Calculated properties

Calculations on RuCp2 adsorbed on bare monoclinic HfO2(-111) (not dissociated, surface concentration 0.76E14 cm-2) with RPA@PBEsol//r²SCAN+rVV10 (remark: not checked against measurements) yield an adsorption energy (negative if bound) of -0.73 eV. Calculations on an O atom (bonded to 2 In, 1 Ga and 1 Zn; 2.71 Å from the defect) at an O vacancy holding one H (charge +1; as H on metal; the missing O was bonded to 1 In and 2 Ga; nearest metals Ga at 1.8 Å, In at 2.0 Å, Ga at 2.7 Å, Zn at 3.2 Å and In at 3.3 Å) in amorphous multicomponent oxide with In, Ga and Zn cations in a mole ratio of 2:1:1 with r²SCAN (remark: not checked against measurements; a learned potential made the glass; without the cell's charged background, about 0.2 eV higher per unit of positive charge; with the core hole its sign may differ) yield an O 1s BE shift (initial state only) vs. mean O BE of the defect-free film of 0.38 eV and an O 1s binding energy shift in the initial-state approximation, relative to the same atom without the defect of 0.01 eV. Calculations on WS$_2$ (3 layers, stacked AbA BcB CaC) (notation starts at the bottom, capitals mark anions, charge added by symmetric dual gating, carriers thermalized at 300 K, structure kept fixed, step is the potential change from the lower vacuum to the upper, each extrapolated to the plane centered between the outermost atoms) with rev-vdW-DF2 (remark: the same calculation in r2SCAN+rVV10 missed its lab check) yield a potential step at a p-type carrier density of 3×10¹³ cm⁻² of -63.7 mV, a potential step at a p-type carrier density of 1×10¹³ cm⁻² of -100.0 mV, a potential step at a p-type carrier density of 0.3×10¹³ cm⁻² of -115.3 mV, a ΔV (undoped) of -122.2 mV, a step in electrostatic potential with 0.3×10¹³ excess electrons per cm² of -108.5 mV and a step in electrostatic potential with 1×10¹³ excess electrons per cm² of -81.4 mV. Calculations on the reaction 1/2 H2(g) → H(surface) on H-covered diamond(100) at 2.0 H atoms/nm², starting from the clean (2×1) symmetric-dimer surface (lateral cell area of 1.01 nm²) with rev-vdW-DF2//r²SCAN+rVV10 (remark: r2SCAN+rVV10 missed its lab check on metals; r2SCAN+rVV10's magnetism here may be an artefact) yield a mean energy of reaction for building up this coverage from zero of -1.96 eV. With r²SCAN+rVV10, we obtain for Y,Ti-codoped polar orthorhombic (Pca2_1) HfO$_2$ with Y on 12.5% and Ti on 6.25% of the cation sites and compensating vacancies on 3.12% of the O sites (fully relaxed, single Hf$_{26}$Y$_4$Ti$_2$O$_{62}$ SQS) (remark: the polar phase is strongly distorted) a tr(ε^S)/3 (static, relative) of 23.0, a clamped static relative permittivity along a (long axis) of 19.8, an ε$_b$ at fixed strain (static) of 23.7 and an ε$_c$ at fixed strain (static, polar axis) of 25.5. With a collision-limit estimate on PBE0-D3(BJ), we obtain for the gas-phase reaction Ir(nacnac)3 → Ir(nacnac)2 + nacnac (nacnac: N,N'-dimethyl-2,4-pentanediiminato) (remark: not checked against measurements) a log10 of the upper limit to the high-pressure-limit rate constant (s⁻¹) at 200 °C of -14.6, a log10 of the upper limit to the high-pressure-limit rate constant (s⁻¹) at 300 °C of -8.0 and a log10 of the upper limit to the high-pressure-limit rate constant (s⁻¹) at 400 °C of -3.4. With HISS, we obtain for near-interface oxygen vacancy in a-HfO$_2$/a-In$_3$GaZn$_2$O$_8$ (site with 1 Ga, 1 In and 1 Zn neighbors in amorphous In$_3$GaZn$_2$O$_8$, 6.6 Å away from interface 2) (remark: one site in one model; shallow levels aren't counted; the defect moves or rebonds away from this site; a nearby site is lower; a lower state of another sort isn't counted; a lower structure may be missing) a stable defect charge at E$_F$ − E$_V$ = 0, with E$_V$ that of a-In$_3$GaZn$_2$O$_8$ of 2 e and a stable charge q with the Fermi energy at the amorphous In$_3$GaZn$_2$O$_8$ conduction-band edge of 0.00 e. Calculations on the reaction MoOCl2* → MoOCl* + Cl* on Mo/Si-terminated tetragonal MoSi2(110) with harmonic transition-state theory on r²SCAN+rVV10//rev-vdW-DF2 (remark: the same calculation in rev-vdW-DF2 missed its lab check on barriers; the saddle has no imaginary mode on a rigid slab) yield a lg(k$_{fwd}$/s⁻¹) at 200 °C of 10.9, a lg(k$_{fwd}$/s⁻¹) at 300 °C of 11.3, a lg(k$_{fwd}$/s⁻¹) at 400 °C of 11.6 and a log10(k$_{rev}$/s⁻¹) at 300 °C, per site at unit coverages of 10.8. Calculations on the gas-phase reaction ZnMe(NCO) → ZnMe + NCO with r²SCAN-D4//PBE0-D3(BJ) (remark: not checked against measurements) yield a BDE_298 of 433.0 kJ mol⁻¹. Calculations on the pre-reaction complex of the gas-phase ligand exchange Pt(CH₃)₂(CO)₂ + AlCl₃ → Pt(CH₃)Cl(CO)₂ + Al(CH₃)Cl₂ (in the singlet electronic state) with PBE0-D3(BJ)//ωB97X-D3(BJ) (remark: not checked against measurements) yield a ΔH_298 with respect to the isolated reactants of -71.3 kJ mol⁻¹. Calculations on an In atom (bonded to 5 O; 3.48 Å from the defect) at interstitial H (charge -1; as a hydroxyl; nearest metals Ga at 2.5 Å, In at 2.7 Å, Zn at 3.0 Å, In at 3.4 Å and In at 3.5 Å) in amorphous InGaZnO4 (cooled at 270 K/ps) with r²SCAN (remark: not checked against measurements; a learned potential made the glass; it may ionize in a larger cell; metals trap two of the electrons, and in HSE06 such forms are almost never as stable as charge +1; without the cell's charged background, about 0.2 eV higher per unit of positive charge; with the core hole its sign may differ) yield an In 1s BE shift (initial state only) vs. mean In BE of the defect-free film of 0.02 eV and an In 1s binding energy shift in the initial-state approximation, relative to the same atom without the defect of 0.02 eV. With ωB97X-D3(BJ), we obtain for gaseous InMe(NMe3)⁺ (doublet, cation of: methyl(trimethylamine)indium) an In–C distance (center to ligand) of 2.189 Å, an In–N separation of 2.339 Å and a C–In–N angle of 106 degrees.